formula, symmetry, case, method, remark, defect formation energy [eV], measured
K2Mg3Ga3, No. 160, "neutral Mg-site vacancy (next to 4 Ga and 4 K), 32-atom cell, from the pure elements", AM05, doubtful: it includes the strain energy of another functional's geometry, -1.01, -
In3GaSe3S, No. 156, "neutral Ga-site vacancy, 32-atom cell, from the pure elements", PBE+D3(BJ), -, 2.19, -
PdSeS, No. 14, "neutral S on the Se site, 24-atom cell, from the pure elements", r2SCAN+rVV10, doubtful: it includes the strain energy of another functional's geometry, -0.17, -
In2GaSb3, No. 156, "neutral Sb-site vacancy (next to 4 In), 24-atom cell, from the pure elements", RPBE, doubtful: it includes the strain energy of another functional's geometry, 1.24, -
In2AlNP2, No. 156, "neutral N on the P site (next to 1 Al and 3 In), 24-atom cell, from the pure elements", PBE, doubtful: it includes the strain energy of another functional's geometry, -0.19, -
C15 HfZn2, Fd-3m, "neutral Zn-on-Hf antisite, 24-atom cell, Hf-rich", PBE, -, 0.67, -
Pt3PdSi4, No. 6, "neutral interstitial H, 32-atom cell, from the pure elements", PBEsol, -, 1.37, -
Sn3N4, P31c, "neutral N vacancy (site 4 of 4), 28-atom cell, Sn-rich", PET-OMat-S (machine-learned potential), -, 1.36, -
IrCu, P-6m2, "neutral H interstitial, 36-atom cell, Cu-rich", PBEsol, -, 0.22, -
Cd4TeSe3, No. 215, "neutral Se-site vacancy, 32-atom cell, from the pure elements", vdW-DF-cx, doubtful: it includes the strain energy of another functional's geometry, 2.40, -
Al2InN3, No. 36, "neutral N-site vacancy (3-fold site), 48-atom cell, from the pure elements", PBE, -, 4.22, -
Hf2Ti5N7, P-1, "neutral N vacancy (site 4 of 4), 28-atom cell, from the pure elements", r2SCAN, -, 3.35, -
β-niobium subnitride, No. 162, "neutral Nb self-interstitial, 27-atom cell, N-rich", MACE-MPA-0 (machine-learned potential), -, 7.70, -
TiNbCN, R3m, "neutral N interstitial, 28-atom cell, from the pure elements", PBEsol, -, 3.13, -
Si2GeSn, No. 25, "neutral Sn-site vacancy, under +2% of biaxial strain in the (001) plane ({001} on the underlying tetragonal axes), 32-atom cell, from the pure elements", PBE, doubtful: it includes the strain energy of another functional's geometry, 1.89, -
Li2AgSn, No. 216, "neutral Ag-site vacancy, 32-atom cell, from the pure elements", PBE, -, 1.12, -
dipalladium silicide, No. 157, "neutral Pd on the Si site (site 2 of 2), 27-atom cell, Pd-rich", PET-OMAD-S (machine-learned potential), -, 1.35, -
BeGeCTe, I212121, "neutral Be vacancy, under +3% of biaxial strain in the (010) plane (on the ordered crystal's own axes), 32-atom cell, from the pure elements", LDA, doubtful: it includes the strain energy of another functional's geometry, 1.75, -
3C-metallic silver, -, "neutral monovacancy, 27-atom cell, from the pure elements", PET-OMAD-S (machine-learned potential), -, 1.00, "Ag (Fm-3m): vacancy formation energy = 1.06 eV (single vacancy, quenched-in resistivity)"
CSi3, No. 156, "neutral C-site vacancy, 36-atom cell, C-rich", PET-OMat-S (machine-learned potential), -, -1.12, -
TiSnS3Te, No. 156, "neutral Te self-interstitial, 24-atom cell, from the pure elements", PBE+D3(BJ), -, 2.27, -
MgCd3Zn2S6, No. 156, "neutral Zn-site vacancy (site 2 of 2), 36-atom cell, from the pure elements", LDA, doubtful: it includes the strain energy of another functional's geometry, 4.15, -
Sn2GeS2Se4, -, "neutral S-site vacancy (next to 2 Ge and 1 Sn) in a sheet, 27-atom cell, from the pure elements", LDA, doubtful: it includes the strain energy of another functional's geometry, 0.89, -
TaMoN2, P-3m1, "neutral Ta vacancy, 36-atom cell, from the pure elements", LAK, doubtful: it includes the strain energy of another functional's geometry, 0.32, -